Calculated properties

| Formula | Space group | Method | Result |
|---|---|---|---|
| HoH2Br | R-3m | r²SCAN+rVV10 | electron density of states mass 2.7 m_e; effective density of conduction states at 300 K 1.1e+20 per cm³; distance to the next conduction band 0.43 eV; hole mass 0.28 m_e; hole density of states mass 0.65 m_e; effective density of valence states at 300 K 1.3e+19 per cm³ |
| Th2Co17 | R-3m | r²SCAN | electrons per atom (filled shells, Th 6d) 3.2; band centre from the Fermi level (filled shells, Th 6d) -3.04 eV; electrons per atom (filled shells, Th 5f) 0.7; band centre from the Fermi level (filled shells, Th 5f) -1.82 eV; electrons per atom (filled shells, Co 3d) 7.8; band centre from the Fermi level (filled shells, Co 3d) -2.69 eV |
| TiSe5 | Cmcm | r²SCAN+rVV10 | elastic constant (C11) 131 GPa; elastic constant (C12) 6.0 GPa; elastic constant (C13) 31.6 GPa; elastic constant (C22) 35.8 GPa; elastic constant (C23) 5.7 GPa; elastic constant (C33) 90.3 GPa |
| rubidium selenate (Rb2SeO4) | Pnma | r²SCAN | hole mass (along a) 7.8 m_e; hole mass (along b) 12 m_e; hole mass (along c) 19 m_e |
| Ba2Ga3Al4Sn | P-4m2 | r²SCAN | states at the Fermi level 0.23 per eV per atom |
| YHgTl | P-3m1 | r²SCAN | wavelength (dip in reflectance) 410 nm; reflectance (dip in reflectance) 54 % |
| NbNi3Zn2 | P4/mmm | r²SCAN | reflectance (450 nm) 50 %; reflectance (550 nm) 55 %; reflectance (633 nm) 63 %; reflectance (650 nm) 64 % |
| LaPrO2Te | I4mm | r²SCAN | hole mass (in the ab plane) 0.40 m_e; hole mass (along c) 2.5 m_e |